DFT results

Ru2Al3 in I4/mmm, Br trapped at a vacancy of Ru, Br next to 4 Ru and 5 Al, one Al atom moved from its own site to a site of Ru by r2SCAN → vibrational energy ħω of Br in the fixed host (lowest of three modes) 27 meV, vibrational energy ħω of Br in the fixed host (middle of three modes) 28 meV, vibrational energy ħω of Br in the fixed host (highest of three modes) 28 meV